DFT results

According to binary-encounter-Bethe (BEB) theory on Hartree-Fock orbitals with an ωB97M-V threshold, gaseous MoO2(OMe)2 (name: dimethoxodioxomolybdenum) (remark: not checked against measurements; Hartree-Fock's electronic state may differ from DFT's) has a peak total electron-impact ionisation cross-section of 14.1 Å² and a peak position of the electron-impact ionization cross section of 94 eV. At the r2SCAN ΔSCF on r2SCAN+rVV10 geometries level, a surface W atom (bonded to 10 W, and to O, C and Mo of the adsorbate; 0.1 Å above the adsorbate-free surface's top heavy atom) beside the adsorbed product of the step Mo(CO)6 → Mo(CO)5* + CO* on bare (110)-oriented tungsten surface (surface coverage 0.88 nm⁻²) (remark: its lab check passed, but had no case like this; the product may have lower forms) shows a W 4f7/2 core-level binding energy relative to E_F (calibrated against one experimental peak) of 31.43 eV, a binding energy offset of the tungsten 4f7/2 photoemission peak from the substrate's own peak of 0.04 eV, a W 4f7/2 XPS shift due to initial-state effects, measured from the substrate's own peak of 0.17 eV and a core-hole screening contribution to the W 4f7/2 BE shift relative to the substrate signal of -0.13 eV.